a (101)-oriented Ca₃Au surface (Pnma, orthorhombic) was studied in DFT (PBE), where its surface energy equals 0.56 J/m^2. Within DFT (r2SCAN), ScOCl (R-3m) is found to have a net spin moment of 0.00 μB per atom. Within DFT (r2SCAN), NpPd2Si2 (I4/mmm) is found to have a net spin moment of 0.00 μB per atom. Si: the Si(001) surface with 1 P and 1 H added, structure 9761d4 was studied in PBEsol, where its E_rel (start = 0) equals -0.23 eV.